Q: What does HSE12s give for Hf5Pt3 (P-4m2)?
A: The electronic density of states near the Fermi level (within about 0.2 eV) is 0.482 states/eV per atom.